DFT results

When a vacancy of O next to interstitial H in Si2N2O [Cmc21] (charge -2, spin 1/2, about C1 symmetry, nucleus: Si with 1 O at 1.64 Å and 3 N at 1.70 to 1.74 Å, 4.66 Å from the atom with the most spin) is calculated with DD-PBE0 on HSE06 geometries, the net spin on the atom (in its Voronoi cell) is 0.013 electrons.
When the aqueous cleavage of the Si-O bond of Si(OH)F2-OSi(OH)3 (a cluster model of SiO2) by F⁻ (3 further explicit waters, etchant at 1 mol/L, associative path) is calculated with ωB97M-V/SMD//B3LYP-D4 (remark: this method missed its lab check), the electronic energy of the reactant complex relative to the separated reactants is -86.9 kJ/mol, the electronic energy of the first transition state relative to the separated reactants (Si-F forms) is -76.7 kJ/mol, the electronic energy of the first intermediate relative to the separated reactants (adduct) is -113.1 kJ/mol, the electronic energy of the second transition state relative to the separated reactants (Si-O forms) is -74.4 kJ/mol, the electronic energy of the second intermediate relative to the separated reactants (adduct) is -89.8 kJ/mol and the electronic energy of the third transition state relative to the separated reactants (Si-O breaks and 3 H transfers) is -41.9 kJ/mol.
When a Br atom (no bond to the surface; accepting 4 H bonds from N) of reacted HBr (split into Br (with no bond to the surface) and H (on N)) on NH2- and NH-covered beta-phase Si3N4(0001) (6.0 and 6.0 per nm², respectively) (surface coverage 0.67 nm⁻²) is calculated with r2SCAN ΔSCF on r2SCAN+rVV10 geometries (remark: not checked against measurements; other products may be lower), the core-level Br 3d5/2 binding-energy shift (relative to Br bonded to H in gaseous HBr) is -6.17 eV, the initial-state part of the Br 3d5/2 shift (relative to Br bonded to H in gaseous HBr) is -4.11 eV and the final-state (screening) part of the Br 3d5/2 shift (relative to Br bonded to H in gaseous HBr) is -2.06 eV.
We ran HSE06 on r2SCAN geometries on a Zn atom (bonded to 4 O; 2.63 Å from the defect) at an O vacancy holding one H (charge -1; as H on metal; the missing O was bonded to 2 In and 1 Ga; nearest metals Zn at 1.5 Å, In at 1.9 Å, Zn at 2.1 Å, Zn at 2.6 Å and Ga at 3.0 Å) in a-InGaZnO4 cooled at a rate of 270 × 10¹² K/s (remark: such values missed their lab check; a learned potential made the glass; metals trap two of the electrons, and in HSE06 such forms are almost never as stable as charge +1; includes a lasting rearrangement of the glass) and found that its quadrupole coupling C_Q of ⁶⁷Zn is 36.1 MHz.